Calculated properties

SnGe4Te5 (space group Cm, no. 8), +2.4% biaxial strain in the (001) plane; r²SCAN; longest distance from Te to its first shell of neighbours 3.424 Å; strain normal to the (001) plane -2.794 %
Zn4Te2SSe (space group Amm2, no. 38), at 6 GPa; PBEsol; longest distance from Te to its first shell of neighbours 2.542 Å; change in volume -8.003 %